Calculated properties

* LiPdGa2 (Fm-3m), (111) surface: DFT (r2SCAN) work function 3.46 eV
* rhombohedral La2Al3Th2Si3O5 (01-18) surface (No. 166): DFT (r2SCAN) work function 3.49 eV